intermetallic LiTa3Os4 (Im-3m, cubic) was studied in r2SCAN meta-GGA, where its K0 equals 277 GPa.
Within r2SCAN meta-GGA, Bi2S3O11 (Cc, monoclinic) is found to have a K0 of 40 GPa.
Within r2SCAN meta-GGA, the niobium nitride Nb4N5 (I-4m2, tetragonal) is found to have a K0 of 325 GPa.
Within r2SCAN meta-GGA, CdV2O6H2 (Pnma, orthorhombic) is found to have a K0 of 86 GPa.
Within r2SCAN+rVV10, TaTlK3O3F3 (I4mm, tetragonal) is found to have a K0 of 62 GPa.
TiW2Au (P42/mmc) was studied in r2SCAN meta-GGA, where its K0 equals 240 GPa.
Within r2SCAN meta-GGA, thallium niobate (TlNbO3) (P4mm, tetragonal) is found to have a K0 of 62 GPa.
Within r2SCAN meta-GGA, the barium thulium copper sulfide BaTmCuS3 (Cmcm, orthorhombic) is found to have a K0 of 61 GPa.
Within DFT (PBEsol), the vanadium molybdenum aluminum silicide VMoAl3Si (Pc, monoclinic) is found to have a K0 of 153 GPa.
Ti33Ge2Si13 (I422, tetragonal) was studied in r2SCAN meta-GGA, where its K0 equals 144 GPa.
the barium zirconium nitride BaZr4N6 (P2/m, monoclinic) was studied in r2SCAN meta-GGA, where its K0 equals 143 GPa.
Re3Mo4Ta3Li4N16 (Amm2, orthorhombic) was studied in r2SCAN meta-GGA, where its K0 equals 259 GPa.
Au4Ge5P3 (P1, triclinic) was studied in r2SCAN meta-GGA, where its K0 equals 84 GPa.
intermetallic HfPd (Cmcm, orthorhombic) was studied in r2SCAN meta-GGA, where its K0 equals 159 GPa.
Within r2SCAN meta-GGA, intermetallic MgCr4Pd5Pt2 (P4/mmm, tetragonal) is found to have a K0 of 157 GPa.
Mo2W3Mg4N10H2 (Cmcm, orthorhombic) was studied in r2SCAN+rVV10, where its K0 equals 244 GPa.